DFT results

1. gas-phase reaction Ti(nBu)(NMe2)3 → Ti(NMe2)3 + nBu: CCSD(T)//PBE0-D3(BJ) enthalpy of bond dissociation at 298 K 273.3 kJ mol⁻¹
2. gas-phase reaction Ba(dmamp)2 → Ba(dmamp) + dmamp, dmamp: 1-dimethylamino-2-methyl-2-propoxo: ωB97M(2)//PBE0-D3(BJ) (remark: not checked against measurements) enthalpy of bond dissociation at 298 K 426.8 kJ mol⁻¹
3. gas-phase reaction TaF4I → TaF3I + F: PBE0-D3(BJ) enthalpy of bond dissociation at 298 K 551.9 kJ mol⁻¹, ΔrS(298 K, 1 bar) 152 J/(mol K)
4. gas-phase reaction AlCl(NMe2)2 → Al(NMe2)2 + Cl: PBE0-D3(BJ) (remark: not checked against measurements) enthalpy of bond dissociation at 298 K 496.8 kJ mol⁻¹, ΔrS(298 K, 1 bar) 137 J/(mol K)
5. gas-phase reaction As(OH)2 → As(OH) + OH: r2SCAN-D4//PBE0-D3(BJ) (remark: not checked against measurements) enthalpy of bond dissociation at 298 K 341.8 kJ mol⁻¹
6. gas-phase reaction AlH2Me → AlHMe + H: ωB97M(2)//PBE0-D3(BJ) (remark: not checked against measurements) enthalpy of bond dissociation at 298 K 357.4 kJ mol⁻¹
7. gas-phase reaction MgClI → MgCl + I: PBE0-D3(BJ) (remark: not checked against measurements) enthalpy of bond dissociation at 298 K 319.1 kJ mol⁻¹, ΔrS(298 K, 1 bar) 120 J/(mol K)
8. gas-phase reaction HfCp2(OiPr)2 → HfCp2(OiPr) + OiPr: ωB97M-V//PBE0-D3(BJ) (remark: not checked against measurements) enthalpy of bond dissociation at 298 K 429.9 kJ mol⁻¹, reaction Gibbs free energy at 298 K and 1 bar 369 kJ mol⁻¹, reaction Gibbs free energy at 500 K and 1 bar 325 kJ mol⁻¹, reaction Gibbs free energy at 700 K and 1 bar 283 kJ mol⁻¹
9. gas-phase reaction GeH3(SH) → GeH3 + SH: CCSD(T)//PBE0-D3(BJ) (remark: not checked against measurements) enthalpy of bond dissociation at 298 K 321.7 kJ mol⁻¹
10. the gas-phase reaction SiCl2(NH3) → SiCl2 + NH3: r2SCAN-D4//PBE0-D3(BJ) (remark: not checked against measurements) enthalpy of bond dissociation at 298 K 92.3 kJ mol⁻¹
11. gas-phase reaction Al(tBu)Cl2 → AlCl2 + tBu: CCSD(T)//PBE0-D3(BJ) (remark: not checked against measurements) enthalpy of bond dissociation at 298 K 298.5 kJ mol⁻¹
12. gas-phase reaction Pt(PMe3)2 → Pt(PMe3) + PMe3: ωB97M-V//PBE0-D3(BJ) (remark: not checked against measurements) enthalpy of bond dissociation at 298 K 212.4 kJ mol⁻¹, reaction Gibbs free energy at 298 K and 1 bar 163 kJ mol⁻¹, reaction Gibbs free energy at 500 K and 1 bar 127 kJ mol⁻¹, reaction Gibbs free energy at 700 K and 1 bar 92 kJ mol⁻¹
13. the gas-phase reaction Mg(acnac)2 → Mg(acnac) + acnac, acnac: 4-methylamino-3-penten-2-onato: ωB97M-V//PBE0-D3(BJ) (remark: not checked against measurements) enthalpy of bond dissociation at 298 K 500.3 kJ mol⁻¹, reaction Gibbs free energy at 298 K and 1 bar 437 kJ mol⁻¹, reaction Gibbs free energy at 500 K and 1 bar 393 kJ mol⁻¹, reaction Gibbs free energy at 700 K and 1 bar 349 kJ mol⁻¹
14. the gas-phase reaction CdMe → Cd + Me: CCSD(T)//PBE0-D3(BJ) enthalpy of bond dissociation at 298 K 36.1 kJ mol⁻¹
15. gas-phase reaction CrI → Cr + I: ωB97M-V//PBE0-D3(BJ) enthalpy of bond dissociation at 298 K 252.4 kJ mol⁻¹, reaction Gibbs free energy at 298 K and 1 bar 227 kJ mol⁻¹, reaction Gibbs free energy at 500 K and 1 bar 210 kJ mol⁻¹, reaction Gibbs free energy at 700 K and 1 bar 192 kJ mol⁻¹
16. gas-phase reaction Mo(nPr)F5 → MoF5 + nPr: CCSD(T)//PBE0-D3(BJ) enthalpy of bond dissociation at 298 K 118.8 kJ mol⁻¹
17. gas-phase reaction Ir(hfac)(chd) → Ir(chd) + hfac, chd: 1,3-cyclohexadiene, hfac: hexafluoroacetylacetonato: PBE0-D3(BJ) (remark: not checked against measurements) enthalpy of bond dissociation at 298 K 527.6 kJ mol⁻¹, ΔrS(298 K, 1 bar) 229 J/(mol K)
18. gas-phase reaction GeH3(NH2) → GeH3 + NH2: r2SCAN-D4//PBE0-D3(BJ) (remark: not checked against measurements) enthalpy of bond dissociation at 298 K 327.1 kJ mol⁻¹
19. the gas-phase reaction SF2 → SF + F: ωB97M(2)//PBE0-D3(BJ) (remark: not checked against measurements) enthalpy of bond dissociation at 298 K 371.9 kJ mol⁻¹
20. gas-phase reaction MoF5(OtBu) → MoF5 + OtBu: PBE0-D3(BJ) (remark: not checked against measurements) enthalpy of bond dissociation at 298 K 269.2 kJ mol⁻¹, ΔrS(298 K, 1 bar) 183 J/(mol K)
21. gas-phase reaction HfEtCl3 → HfEtCl2 + Cl: CCSD(T)//PBE0-D3(BJ) (remark: not checked against measurements) enthalpy of bond dissociation at 298 K 525.2 kJ mol⁻¹
22. the gas-phase reaction AlMe2(dmp) → AlMe2 + dmp, dmp: 3-dimethylaminopropyl: r2SCAN-D4//PBE0-D3(BJ) (remark: not checked against measurements) enthalpy of bond dissociation at 298 K 401.2 kJ mol⁻¹
23. gas-phase reaction Ti(vinyl)Cl3 → TiCl3 + vinyl: r2SCAN-D4//PBE0-D3(BJ) (remark: not checked against measurements) enthalpy of bond dissociation at 298 K 254.8 kJ mol⁻¹
24. gas-phase reaction BMe2(CF3) → BMe(CF3) + Me: CCSD(T)//PBE0-D3(BJ) (remark: not checked against measurements) enthalpy of bond dissociation at 298 K 448.9 kJ mol⁻¹
25. gas-phase reaction GaEt3(PMe3) → GaEt3 + PMe3: r2SCAN-D4//PBE0-D3(BJ) (remark: this method missed its lab check) enthalpy of bond dissociation at 298 K 83.5 kJ mol⁻¹
26. gas-phase reaction Hf(SiH3)(OMe)3 → Hf(OMe)3 + SiH3: CCSD(T)//PBE0-D3(BJ) (remark: not checked against measurements) enthalpy of bond dissociation at 298 K 279.1 kJ mol⁻¹
27. gas-phase reaction CrO3 → CrO2 + O: ωB97M(2)//PBE0-D3(BJ) (remark: not checked against measurements; far from the other functionals) enthalpy of bond dissociation at 298 K 533.8 kJ mol⁻¹
28. the gas-phase reaction BMe3(NCMe) → BMe3 + MeCN, NCMe: acetonitrile: ωB97M-V//PBE0-D3(BJ) (remark: this method missed its lab check) enthalpy of bond dissociation at 298 K 11.1 kJ mol⁻¹, reaction Gibbs free energy at 298 K and 1 bar -39 kJ mol⁻¹, reaction Gibbs free energy at 500 K and 1 bar -73 kJ mol⁻¹, reaction Gibbs free energy at 700 K and 1 bar -106 kJ mol⁻¹
29. gas-phase reaction VO(NH2)3 → VO(NH2)2 + NH2: CCSD(T)//PBE0-D3(BJ) (remark: not checked against measurements) enthalpy of bond dissociation at 298 K 311.7 kJ mol⁻¹
30. the gas-phase reaction TiCl3(OSiH3) → TiCl2(OSiH3) + Cl: ωB97M(2)//PBE0-D3(BJ) enthalpy of bond dissociation at 298 K 388.0 kJ mol⁻¹
31. gas-phase reaction AlH2(NHtBu) → AlH2 + NHtBu: r2SCAN-D4//PBE0-D3(BJ) (remark: not checked against measurements) enthalpy of bond dissociation at 298 K 402.1 kJ mol⁻¹
32. gas-phase reaction InH2(OMe) → InH(OMe) + H: ωB97M-V//PBE0-D3(BJ) (remark: not checked against measurements) enthalpy of bond dissociation at 298 K 296.2 kJ mol⁻¹, reaction Gibbs free energy at 298 K and 1 bar 258 kJ mol⁻¹, reaction Gibbs free energy at 500 K and 1 bar 232 kJ mol⁻¹, reaction Gibbs free energy at 700 K and 1 bar 206 kJ mol⁻¹